Calculated properties

Q: What does HSE06-D3(BJ)//r2SCAN+rVV10 with a CCSD(T) cluster correction give for the reaction O-VCl3* + NH3 → O-VCl2(NH2)* + HCl (co-reactant's ligand exchange; following O-H* + VCl4 → O-VCl3* + HCl; the grafted V is bonded to one O and one OH of the surface) on α-cristobalite SiO2(101) with 4.9 single silanols per nm² (1.63 nm² cell) (remark: r2SCAN+rVV10 missed its lab check on barriers; a lower path may exist)?
A: The activation barrier (from the adsorbed state) is 1.87 eV, the transition-state energy (relative to the separated reactants) is 0.54 eV, the reverse barrier (from the adsorbed products) is 0.27 eV and the overall barrier (largest rise from any state to a later one, desorption included) is 1.87 eV.